Simulation summary

| Formula | Space group | Case | Functional | Result |
|---|---|---|---|---|
| Zn4TeSe3 | P-43m | - | GLLB-SC | hole conductivity effective mass (directional harmonic mean) 0.246 m_e |
| zinc-blende manganese mononitride | - | +2% biaxial strain in the (110) plane | PET-OMat-S (machine-learned potential) | total energy per atom referenced to zero strain 5.768 meV/atom; ⟨σ_∥⟩ (tension positive) 4.839 GPa |